Crystal  Space group  Functional  Result
Ba2ZnRuO6  Fm-3m  r2SCAN  electrons per atom (filled shells, Ba 5p) 5.9; band centre from the Fermi level (filled shells, Ba 5p) -10.83 eV; electrons per atom (filled shells, Zn 3d) 9.9; band centre from the Fermi level (filled shells, Zn 3d) -5.20 eV; electrons per atom (filled shells, Ru 4d) 5.5; band centre from the Fermi level (filled shells, Ru 4d) -4.77 eV
In2CaSi2O8  P2_1/c  r2SCAN  electrons per atom (filled shells, O 2p) 5.1; band centre from the valence band top (filled shells, O 2p) -2.09 eV
SnBiBS4  P2_1  r2SCAN+rVV10  electrons per atom (filled shells, B 2p) 2.3; electrons per atom (filled shells, S 3p) 4.5; band centre from the valence band top (filled shells, S 3p) -2.87 eV
CsBaBiCl6  P-31c  r2SCAN+rVV10  electrons per atom (filled shells, Bi 6p) 1.8; electrons per atom (filled shells, Cl 3p) 5.6; band centre from the valence band top (filled shells, Cl 3p) -1.31 eV
GaCo2La  Pmma  r2SCAN  electrons per atom (filled shells, La 5d) 2.3; band centre from the Fermi level (filled shells, La 5d) -2.38 eV; electrons per atom (filled shells, La 4f) 0.2; band centre from the Fermi level (filled shells, La 4f) -1.50 eV; electrons per atom (filled shells, Co 3d) 7.7; band centre from the Fermi level (filled shells, Co 3d) -2.59 eV
GdNaCs2I6  Fm-3m  r2SCAN+rVV10  electrons per atom (filled shells, Cs 5p) 6.0; band centre from the valence band top (filled shells, Cs 5p) -7.52 eV; electrons per atom (filled shells, Gd 5d) 1.9; electrons per atom (filled shells, Gd 4f) 7.1; band centre from the valence band top (filled shells, Gd 4f) -4.43 eV; electrons per atom (filled shells, I 5p) 5.5
Ti3Ba4O10  I4/mmm  r2SCAN  electrons per atom (filled shells, Ba 5p) 5.9; band centre from the valence band top (filled shells, Ba 5p) -10.36 eV; electrons per atom (filled shells, Ti 3d) 2.0; band centre from the valence band top (filled shells, Ti 3d) -2.91 eV; electrons per atom (filled shells, O 2p) 5.1; band centre from the valence band top (filled shells, O 2p) -1.93 eV
Co2F5  Cc  r2SCAN+U  electrons per atom (filled shells, Co 3d) 6.9; band centre from the valence band top (filled shells, Co 3d) -3.84 eV; electrons per atom (filled shells, F 2p) 5.7; band centre from the valence band top (filled shells, F 2p) -3.81 eV